When MoW2O9 (Cmmm) is calculated with HSE03 (remark: doubtful: it includes the strain energy of another functional's geometry), the mixing energy relative to WO3 and MoO3 in the P6/mmm structure is 1.129 meV atom⁻¹.